Simulation summary

HSE run on V_Ge near the GeO2/Ge(001) interface, mixed Ge/O coordination (1 Ge, 3 O), 0.1 Å inside a-GeO2 from interface 2 (remark: one site in one model; the defect moves or rebonds away from this site; this method missed its lab check) finished: A_iso(73Ge) of the atom with the highest spin population, q = -1 = -150.8 MHz